Simulation summary

r²SCAN+U run on FeSc2VO6 (No. 1) finished: Bader partial charge averaged over Fe sites = 1.48 e, Bader partial charge averaged over Sc sites = 2.10 e, Bader partial charge averaged over V sites = 2.19 e, Bader partial charge averaged over O sites = -1.31 e
r²SCAN run on RhIr2Pt (No. 160) finished: Bader partial charge averaged over Rh sites = 0.10 e, Bader partial charge averaged over Ir sites = 0.02 e, Bader partial charge averaged over Pt sites = -0.14 e
r²SCAN+U run on Cs2Cu2IrO6 (No. 166) finished: Bader partial charge averaged over Cs sites = 0.87 e, Bader partial charge averaged over Cu sites = 0.93 e, Bader partial charge averaged over Ir sites = 2.35 e, Bader partial charge averaged over O sites = -0.99 e
r²SCAN+U run on K4MnMo3O12 (No. 2) finished: Bader partial charge averaged over K sites = 0.88 e, Bader partial charge averaged over Mn sites = 1.61 e, Bader partial charge averaged over Mo sites = 2.73 e, Bader partial charge averaged over O sites = -1.11 e
r²SCAN+U run on CrSb(PO4)2 (No. 11) finished: Bader partial charge averaged over Cr sites = 1.98 e, Bader partial charge averaged over Sb sites = 2.14 e, Bader partial charge averaged over P sites = 3.87 e, Bader partial charge averaged over O sites = -1.48 e
r²SCAN+rVV10 run on BeSeO4·4H2O (No. 64) finished: Bader partial charge averaged over Be sites = 1.77 e, Bader partial charge averaged over H sites = 0.66 e, Bader partial charge averaged over Se sites = 2.99 e, Bader partial charge averaged over O sites = -1.26 e
r²SCAN run on Sr4Ru3O12 (No. 31) finished: Bader partial charge averaged over Sr sites = 1.65 e, Bader partial charge averaged over Ru sites = 2.13 e, Bader partial charge averaged over O sites = -1.08 e
r²SCAN run on BaAu2Si (No. 6) finished: Bader partial charge averaged over Ba sites = 1.42 e, Bader partial charge averaged over Au sites = -0.95 e, Bader partial charge averaged over Si sites = 0.47 e
r²SCAN run on CrMnGaC (No. 164) finished: Bader partial charge averaged over Cr sites = 0.96 e, Bader partial charge averaged over Mn sites = 0.83 e, Bader partial charge averaged over Ga sites = -0.32 e, Bader partial charge averaged over C sites = -1.46 e
r²SCAN run on SrPdGe (I41md) finished: Bader partial charge averaged over Sr sites = 1.41 e, Bader partial charge averaged over Pd sites = -0.92 e, Bader partial charge averaged over Ge sites = -0.49 e
r²SCAN run on PtAgAu2 (No. 123) finished: Bader partial charge averaged over Pt sites = -0.09 e, Bader partial charge averaged over Ag sites = 0.22 e, Bader partial charge averaged over Au sites = -0.07 e
r²SCAN+rVV10 run on Fr3Cu2Br7 (No. 139) finished: Bader partial charge averaged over Fr sites = 0.84 e, Bader partial charge averaged over Cu sites = 0.79 e, Bader partial charge averaged over Br sites = -0.59 e
r²SCAN+rVV10 run on AuSnTe (Pca21) finished: Bader partial charge averaged over Au sites = -0.60 e, Bader partial charge averaged over Sn sites = 0.76 e, Bader partial charge averaged over Te sites = -0.16 e
r²SCAN+rVV10 run on NaTlMgBr4 (No. 11) finished: Bader partial charge averaged over Na sites = 0.89 e, Bader partial charge averaged over Tl sites = 0.73 e, Bader partial charge averaged over Mg sites = 1.68 e, Bader partial charge averaged over Br sites = -0.82 e
r²SCAN+U run on MnZrSnO6 (No. 102) finished: Bader partial charge averaged over Mn sites = 2.08 e, Bader partial charge averaged over Zr sites = 2.72 e, Bader partial charge averaged over Sn sites = 2.60 e, Bader partial charge averaged over O sites = -1.23 e
r²SCAN run on PaSc2Fe2 (Immm) finished: Bader partial charge averaged over Pa sites = -0.04 e, Bader partial charge averaged over Sc sites = 1.42 e, Bader partial charge averaged over Fe sites = -1.40 e
r²SCAN+U run on Ag3UI2F6 (No. 12) finished: Bader partial charge averaged over Ag sites = 0.50 e, Bader partial charge averaged over U sites = 3.14 e, Bader partial charge averaged over I sites = -0.25 e, Bader partial charge averaged over F sites = -0.69 e
r²SCAN run on Zr2FeCo (Fm-3m) finished: Bader partial charge averaged over Zr sites = 1.31 e, Bader partial charge averaged over Fe sites = -1.31 e, Bader partial charge averaged over Co sites = -1.30 e
r²SCAN run on Hf3Rh4Al (P4/mmm) finished: Bader partial charge averaged over Hf sites = 1.66 e, Bader partial charge averaged over Rh sites = -1.59 e, Bader partial charge averaged over Al sites = 1.39 e
r²SCAN run on Ra2CdB6O12 (No. 148) finished: Bader partial charge averaged over Ra sites = 1.72 e, Bader partial charge averaged over Cd sites = 1.41 e, Bader partial charge averaged over B sites = 2.41 e, Bader partial charge averaged over O sites = -1.61 e
r²SCAN run on NH4ScAs2O7 (No. 14) finished: Bader partial charge averaged over N sites = -1.18 e, Bader partial charge averaged over H sites = 0.51 e, Bader partial charge averaged over Sc sites = 2.21 e, Bader partial charge averaged over As sites = 2.86 e, Bader partial charge averaged over O sites = -1.25 e
r²SCAN run on MnPd2Pt5 (No. 139) finished: Bader partial charge averaged over Mn sites = 1.14 e, Bader partial charge averaged over Pd sites = 0.09 e, Bader partial charge averaged over Pt sites = -0.26 e
r²SCAN run on CaLaPtCu (No. 216) finished: Bader partial charge averaged over Ca sites = 1.33 e, Bader partial charge averaged over La sites = 1.39 e, Bader partial charge averaged over Pt sites = -1.82 e, Bader partial charge averaged over Cu sites = -0.90 e
r²SCAN run on LaCu4As3 (No. 123) finished: Bader partial charge averaged over La sites = 1.60 e, Bader partial charge averaged over Cu sites = 0.21 e, Bader partial charge averaged over As sites = -0.81 e